Calculated properties

Crystal; Symmetry; Case; Theory; Remark; Result
Cl diffusion along the Σ17 (530)[001] symmetric tilt grain boundary in bcc Mo; -; -; DFT-PBEsol; the same calculation in r2SCAN missed its lab check; "excess energy of Cl on a substitutional site over the most favorable Cl configuration there 0.00 eV; relative stability of the Cl_Mo–V_Mo pair (energy above the most stable Cl state there) 0.68 eV; relative stability of the Cl interstitial/interstitialcy (energy above the lowest-energy Cl state there) 0.14 eV"
indium gallium oxide (amorphous, 1 In per 1 Ga); -; "O atom (neighbours Ga at 1.84 Å (which has 4 O), In at 2.09 Å (4 O), In at 2.15 Å (6 O); 3.58 Å from the defect) at an O vacancy holding one H (charge -1; as H on metal; the missing O was bonded to 4 In; nearest metals In at 2.0 Å, In at 2.1 Å, In at 2.3 Å, In at 2.4 Å and In at 3.8 Å)"; LAK on r2SCAN geometries; "such values missed their lab check; a learned potential made the glass; it may ionize in a larger cell; metals trap two of the electrons, and in HSE06 such forms are almost never as stable as charge +1"; "C_Q(¹⁷O) 3.83 MHz; ηQ 0.42"
reaction Ru(EtCp)(dmpd)* → Ru(EtCp)* + dmpd* on Ru(0001) precovered with 7.5 CO per nm²; -; 1.59 nm² cell, dmpd: 2,4-dimethylpentadienyl; rev-vdW-DF2; "this method missed its lab check on clean surfaces' barriers; the barrier may be too high, as the path starts above the reactants' lowest state; DFT didn't follow the whole path; the clean surface's value is doubtful"; transition-state energy relative to that on the clean surface, both referenced to the gas phase 0.55 eV
H-containing amorphous SiOCN (11 at.% H, simulated as Si40O40N18C10H14); -; reaction Si-N + H2S → Si-SH + H-N of one molecule with one Si-N bond, single typical bond, r = 1.74 Å, nearest neighbors 3 O + 1 N for the attacked Si and 1 H + 2 Si for the leaving N, θ = 107° and 139° to the bond at that N; r2SCAN+rVV10; "the glass is a bond-switching model; the attacked bond doesn't fully break"; "zero-point energy correction to the transition-state energy relative to the free gas and the empty glass 0.03 eV; ZPE correction to the reaction energy (from the gas-phase molecule and pristine glass) 0.19 eV"
amorphous InGaZnO4 with 6.9 OH/nm²; -; band of the torsion of OH bonded to Ga (one mode per cell) at the reacting site before the step O-H* + SiMe3(NMe2) → O-SiMe3* + HNMe2, A_cell = 1.2 nm²; r2SCAN+rVV10; "such values missed their lab check in r2SCAN+rVV10; one small patch, and a learned potential made the glass"; "harmonic wavenumber 522 cm⁻¹; harmonic frequency ω of the deuterated analog (D for H) 381 cm⁻¹"
SiO2(101) (α-cristobalite, 4.9 single silanols/nm²); -; band of the symmetric W-F stretch of F bonded to W (one mode per cell) at the reacting site after the step O-SiMe3* + WF6 → O-WF5* + SiMe3F (earlier: SiMe3(NMe2) binds at O-H and loses NMe2 as HNMe2), A_cell = 1.6 nm²; r2SCAN+rVV10; the product may have lower forms; "average bond length for the stretching mode 1.847 Å; Cartesian IFC between the bonded atoms in the bond direction 26.5 eV/Å²"
wurtzite AlN; P6_3mc, #186; complex of Li substituting for Al and Y substituting for Al, most stable geometry for each charge state; DD-r2SCAN; not checked against measurements; "relaxation volume for q = -2, EF at the VBM 15.9 Å3; trace of the relaxation volume tensor for q = -2, EF at the CBM 1.9 Å3; dE_f/dε_∥ ((001) biaxial strain, tension positive, charge state -2, EF = E_VBM) -689 meV/%; rate of change of the formation energy with uniaxial-stress tensile strain along [100], q = -2, Fermi energy at the valence band edge, lowest value over orientations -254 meV/%; maximum strain derivative of the defect formation energy over orientations, uniaxial tension along [100], charge state -2, Fermi level at the VBM -241 meV/%"
HfSiO4; I4_1/amd, #141; complex of P substituting for Si and a Si-site vacancy, charge -3, atom: Si with 6 O at 1.79 to 1.81 Å, part of the defect; PBEsol ΔSCF on r2SCAN geometries; "such values missed their lab check; the frozen core may make Si's shifts 10 to 20% too large"; Si 2p core-level shift relative to the perfect crystal -0.86 eV